{"formula": "TiAl (titanium monoaluminide)", "sg": "P6̄m2, no. 187", "case": "-2% biaxial strain in the (0001) plane", "xc": "GGA-PBE", "average volume per atom [Å³/atom]": 16.2}
{"formula": "rock-salt TiC", "sg": "Fm-3m", "case": "at 12 GPa", "xc": "MEAM (force field)", "remark": "without LO-TO splitting", "maximum zone-center phonon frequency (no LO-TO splitting) [cm-1]": 683}